According to GGA-PBEsol, N interface diffusion at the Cu(111) ∥ TaN(0001) CSL interface (WC-type TaN, Ta termination) (coincidence-site match of 4:3 surface cells, θ = 30°, TaN strain -0.6%, -0.6%) (remark: the same calculation in r2SCAN missed its lab check; an idealized interface) has a relative energy of substitutional N, referenced to the most stable N state there of 0.45 eV and an energy of the N interstitial relative to the lowest-energy N configuration there of 0.00 eV.
According to HSE06 ΔSCF on r2SCAN geometries, an In atom (with a share of the trapped electrons; neighbours O at 2.13, 2.17, 2.31 and 2.51 Å; nearest metal In at 2.84 Å; 1.59 Å from the defect) at an O vacancy holding one H (charge -1; as H on metal; the missing O was bonded to 2 In and 2 Zn; nearest metals In at 1.6 Å, In at 2.0 Å, Zn at 2.1 Å, Zn at 3.2 Å and Zn at 3.5 Å) in amorphous In-Ga-Zn oxide (In:Ga:Zn = 5:1:3) (remark: not checked against measurements; a learned potential made the glass; metals trap two of the electrons, and in HSE06 such forms are almost never as stable as charge +1; without the cell's charged background, about 0.2 eV higher per unit of positive charge) has an In 3d chemical shift in binding energy, referenced to the average of all In sites in the defect-free film of 0.01 eV.
According to r²SCAN, CdTe (space group F-43m) (in shear on (110) along [1-10], other stresses relaxed) (remark: past the first instability in r2SCAN) has a stiffness of the softest long-wavelength acoustic mode at a shear strain of 49% of 0.8 GPa and a stiffness of the softest long-wavelength acoustic mode at a shear strain of 56% of -10.6 GPa.
At the HSE06 level, N on O's site next to Si on Zr's site in monoclinic ZrO2 (space group P21/c) (charge 0, spin 1/2, on the O site with 4 Zr at a mean 2.21 Å, about C1 symmetry, nucleus: Zr with 6 O at 2.03 to 2.26 Å and 1 N at 2.46 Å, 2.46 Å from the atom with the most spin) (remark: this charge is never the stable one; the isotropic part is numerically unsure by about 3 MHz; the isotropic part lacks core polarization) shows a smallest-magnitude principal value of the ⁹¹Zr hyperfine tensor of -0.69 MHz, a ⁹¹Zr principal hyperfine coupling constant of intermediate magnitude of -1.15 MHz and a largest-magnitude principal value of the ⁹¹Zr hyperfine tensor of -9.64 MHz.